BiSb₃Te₆ (space group #8); PBE+D3; density of electronic states g(E) within roughly 0.4 eV on either side of the Fermi level 0.182 states/eV per atom
MoSiC2 (space group P3m1), P substituting for C (site 6 of 6), 16.7% P; DFT-PBEsol; density of electronic states g(E) within roughly 0.4 eV on either side of the Fermi level 0.512 states/eV per atom